{"formula": "tetragonal Ba2ZnIn4Al3", "sg": "P-4m2, tetragonal", "xc": "r²SCAN", "spectral reflectance R(λ) at 450 nm [%]": 63, "spectral reflectance R(λ) at 550 nm [%]": 60, "spectral reflectance R(λ) at 633 nm [%]": 58, "spectral reflectance R(λ) at 650 nm [%]": 58}
{"formula": "orthorhombic Ba3Pd2Sn3", "sg": "Cmcm, orthorhombic", "xc": "r²SCAN", "volume-normalized absorption cross section of a small nanosphere in water (400–700 nm) [μm²/μm³]": 20, "volume-normalized absorption cross section of a small nanosphere in water (700–1350 nm) [μm²/μm³]": 7.0}